Simulation summary

zinc-blende AlAs [F-43m], substitutional Cr on the Al site (Cr_Al), charge state -1, 4 unpaired electrons, free-carrier scattering neglected, defect concentration 1 × 10²⁰ cm⁻³ by r2SCAN + T-matrix and Boltzmann transport (remark: this method missed its lab check on dopants that give free carriers; the defect's scattering is probably a little low; leaves out scattering by the defect's spin or reorientation) → suppression of the phonon thermal conductivity at 300 K 77 %, Δ(1/κ) at 300 K 34 m K/kW
CH3NCH2* → CH3NCH* + H* step on the (101) face of Al/Cu-terminated θ-CuAl2 by harmonic transition-state theory on r2SCAN+rVV10//rev-vdW-DF2 (remark: the same calculation in rev-vdW-DF2 missed its lab check on barriers) → log10(k_f/s⁻¹) at 200 °C 4.4, log10(k_f/s⁻¹) at 300 °C 6.1, log10(k_f/s⁻¹) at 400 °C 7.3, log10 of the reverse reaction rate per site in s⁻¹ at unit coverages and 300 °C 5.6, log10 of the fraction of gas-phase collisions with the surface that lead to reaction at 300 °C 0.0
HfZrO4 [Pc], Mg on Hf's site next to interstitial H, net spin 0 μB at charge +1 and 1 μB at charge 0 by DFT-r2SCAN (remark: one charge is never the lowest (negative U); one vibration describes it poorly; from an extrapolated curve; such barriers missed their lab check, and real ones can be far lower) → classical electron-capture energy barrier from the crossing of the configuration-coordinate curves, initial charge +1 0.00 eV, Marcus barrier for electron capture in charge state +1 0.05 eV
OH-terminated amorphous SiO2 (4.1 OH nm⁻²), gain peak (mostly the O-H stretch of OH bonded to Hf) in the infrared difference spectrum (after less before, reacting groups only, field normal to the surface, 20 cm-1 line width) of the step (O)2Hf(NEtMe)2* + H2O → (O)2Hf(NEtMe)(OH)* + HNEtMe (earlier: Hf(NEtMe)4 binds at O-H and loses NEtMe as HNEtMe, then the grafted group loses NEtMe as HNEtMe to another O-H), 1.5 nm² per periodic cell by r2SCAN+rVV10 (remark: not checked against measurements; one small patch, and a learned potential made the glass; the product may have lower forms) → IR intensity gain per cell, expressed as a single line of equal peak height 110 km/mol
bare Ru(0001), band of the Ru-C stretch of CH bonded to two C and Ru (mixed with the skeletal bend at CH bonded to two C and Ru; one mode per cell) at the reacting site after the step C5H5* → C5H4* + H* (earlier: Cp is adsorbed alone), 1.0 nm² cell by r2SCAN+rVV10 (remark: such values missed their lab check in r2SCAN+rVV10; the product may have lower forms) → harmonic vibrational wavenumber ν̃ 382 cm^-1, harmonic wavenumber after deuteration (H → D) 367 cm^-1
O-covered Ta(110) at a coverage of 26.1 O atoms/nm², starting from the clean surface, removal of one surface atom as TaO2(g), 0.92 nm² slab cell by RPBE//r2SCAN+rVV10 (remark: not checked against measurements; a rebuilt layer, which a real surface needn't reach; an upper bound) → lowest-energy removal cost among the sites examined, any ligands taken off the surface 4.91 eV
alpha-Al2O3 [R-3c], Cu–C defect pair (Cu_i–C_O), charge +1, spin 1, about C1 symmetry, nucleus: Al with 5 O at 1.84 to 2.10 Å and 1 C at 1.97 Å, 1.97 Å from the atom with the most spin by PBEsol on HSE06 geometries (remark: the isotropic part lacks core polarization) → isotropic hyperfine parameter a for ²⁷Al 13.8 MHz, b(²⁷Al) = (A_∥ − A_iso)/2 3.10 MHz
beta-Ga2O3 [C2/m], O–In defect pair (O_i–In_Ga), q = -1, S = 1/2, 6-fold coordinated Ga site with a mean O–Ga distance of 2.00 Å, approximate C1 symmetry by DD-PBE0 on HSE06 geometries (remark: this charge is never the stable one) → total spin population on the Ga atoms -0.02 electrons, total spin population on the In atoms -0.01 electrons, total spin population on the O atoms 1.03 electrons
gas-phase protolysis Ru(acac)2(CO)2 + H2O2 → Ru(acac)(OOH)(CO)2 + Hacac, Hacac: acetylacetone (enol), acac: acetylacetonate by ωB97X-D3(BJ) → entropy of the singlet transition state relative to the separated reactants at 298 K and 1 bar -165.5 J/(mol K), ZPE(TS) − ΣZPE(isolated reactants) for the singlet path -4.5 kJ/mol
MoO2I2 adsorbed on Mo(110) precovered with 7.1 CH3 per nm², 1.12 nm² cell by RPBE//rev-vdW-DF2 (remark: the same calculation in rev-vdW-DF2 missed its lab check on clean surfaces) → ΔE_ads (negative for stable adsorption) -0.52 eV
wurtzite GaN [P63mc], substitutional B on the Ga site (B_Ga), charge +1, C3v symmetry, local vibrational mode: the 2nd highest of 6, mostly of atoms other than the defect's B by HSE06 at r2SCAN's lattice → ω_harm 811 cm^-1
In-site vacancy near the interface of HfO2 atop In-terminated InAs(001), 6.7 Å into the InAs from interface 2, the lower cation-terminated (001) face of InAs against HfO2, at a site bonded to 4 As by DFT-HSE06 (remark: one site in one model; this method missed its lab check) → one third of the trace of the 75As hyperfine tensor A, atom with the most spin, charge state -2 202.6 MHz
NbN [P-6m2], Ag on N's site, rich limits set by the pure elements or spontaneous vacancies, ignoring other compounds by DFT-r2SCAN (remark: not checked against measurements) → Ag impurity formation energy in the Nb-rich limit, referenced to bulk Ag 9.12 eV, Ag impurity formation energy in the N-rich limit, referenced to bulk Ag 11.78 eV
thermally driven ALD of Cu on Cu(111) with copper 2,4-pentanedionate, Cu(C5H7O2)2, followed by O2, doses: 10 Pa for 2 s then 100 Pa for 10 s, with 5 s purges, acac: acetylacetonate by a mean-field microkinetic model on optB88-vdW//rev-vdW-DF2 (worse than guessing on published processes) (remark: this model missed its lab check; the growth of metal is probably false, as such processes give oxides; the precursor already loosens a ligand as it lands; the model has no sink for the precursor's carbon, so any that stays limits growth; saturation is unsure, as dense layers rebuild the surface; self-limited growth, with solid C favoured) → net growth per cycle (GPC) of Cu at 100 °C 2.8 atoms/nm²
β-Si3N4(0001) with 6.0 F and 6.0 NH per nm², etch step (*N)2(*NH)SiF + HF(g) + NH3(g) → (*N)(*NH)SiF2 + *NH + NH3(g) (HF breaking the Si-N back bond (to *N), with NH3 as the proton's relay), 1.50 nm² cell by HSE06-D3(BJ)//r2SCAN+rVV10 (remark: one edge is a state of the slab's back; the product has a lower form) → calculated E_g (thin slab with surface states, after the step, any gaseous product desorbed) 5.03 eV, highest occupied orbital energy ε_HOMO of the slab relative to E_vac (post-step, any volatile product removed) -6.92 eV, vacuum-referenced energy of the slab's lowest unoccupied state after reaction and desorption of any volatile product -1.89 eV
ZB InP, P–Mg defect pair (P_In–Mg_In), charge +1, Cs symmetry, local vibrational mode: the 6th highest of 12 found about its light atoms, mostly of atoms other than the defect's P and Mg, in a phonon gap by DFT-r2SCAN (remark: further local modes may be missing) → mode KE fraction on one P at 2.50 Å from defect Mg (higher of 2 values) 0.03, fraction of the mode's kinetic energy on a P atom 2.50 Å from the defect's Mg atom (smaller fraction of 2 such atoms) 0.03